{"formula": "hexagonal As2 La2 Pd1", "sg": "P63/mmc, #194", "case": "at 1 GPa", "xc": "r2SCAN", "V/N [Å^3/atom]": 25.1}
{"formula": "tetragonal Si1 Y2 Zn1", "sg": "P4/mmm, #123", "case": "on the lattice of La2ZnSi", "xc": "rVV10+U", "remark": "doubtful", "near-Fermi-level density of states (DOS, window half-width ≈ 0.2 eV) [states/eV per atom]": 0.577}
{"formula": "CrPt9Ag2", "sg": "P4/mmm", "case": "spins ferromagnetic", "xc": "LDA (VWN)", "near-Fermi-level density of states (DOS, window half-width ≈ 0.4 eV) [states/eV per atom]": 1.062, "spin polarization around the Fermi energy [%]": 17.48, "max. atomic spin moment m_s [μ_B]": 2.188}
{"formula": "rhombohedral Cr3 Fe2 O8", "sg": "R3m, #160", "xc": "PBEsol", "net spin moment [μB per atom]": 0.37}
{"formula": "monoclinic Ca3 Hf1 O8 Sr3", "sg": "C2/m, #12", "case": "+1% uniaxial strain along [001]", "xc": "CHGNet 0.3.0 (machine-learned potential)", "V/N [Å^3/atom]": 16.5}
{"formula": "trigonal Ag1 Cu4 Ir1", "sg": "P3m1, #156", "case": "+1% uniaxial strain along [11-20]", "xc": "BEEF-vdW", "remark": "doubtful: the average over energy may be far from the value at the Fermi level itself, and can even change the other way", "near-Fermi-level density of states (DOS, window half-width ≈ 0.2 eV) [states/eV per atom]": 0.561}
{"formula": "rhombohedral C3 Nb5 Ti1", "sg": "R3, #146", "xc": "PET-OMat-S (machine-learned potential)", "G_VRH [GPa]": 79.01, "modulus of elasticity (Hill average) [GPa]": 209.5, "elastic stiffness constant C11 [GPa]": 371.8, "elastic stiffness constant C12 [GPa]": 115.6, "elastic stiffness constant C13 [GPa]": 112.9, "elastic stiffness constant C33 [GPa]": 375.6}
{"formula": "hexagonal Co1 Mn6 Ni1", "sg": "P-6m2, #187", "xc": "PBEsol", "near-Fermi-level density of states (DOS, window half-width ≈ 0.2 eV) [states/eV per atom]": 1.263, "max. atomic spin moment m_s [μ_B]": 0.004, "spin polarization around the Fermi energy [%]": 1.31}
{"formula": "tetragonal Co1 Ru1 Sc4", "sg": "P4/mmm, #123", "xc": "PBEsol+DMFT", "largest paramagnetic-state d-shell local moment at long times [μ_B]": 0.440, "maximum instantaneous local moment of a d shell [μ_B]": 1.452, "mass enhancement factor": 1.347}
{"formula": "tetragonal Cr1 O1", "sg": "P42/mmc, #131", "xc": "PBEsol+SOC", "max. atomic spin moment m_s [μ_B]": 3.017, "maximum on-site orbital magnetic moment (absolute value) [μ_B]": 0.014}
{"formula": "trigonal F6 Pt1 Tl2", "sg": "P-3m1, #164", "case": "+3% uniaxial strain along [1-100], other dimensions held", "xc": "r2SCAN", "average nearest-neighbor distance [Å]": 2.176, "minimum first-shell coordination distance d_min of Tl [Å]": 2.928, "maximum distance from Tl to its first-shell neighbors [Å]": 3.090}
{"formula": "trigonal ordered Ge0.4Sn0.6S0.4Se1.6", "sg": "P3m1, #156", "case": "on the lattice of Zr2Sn3S2Se8", "xc": "rev-vdW-DF2", "calculated band-gap energy [eV]": 0.00}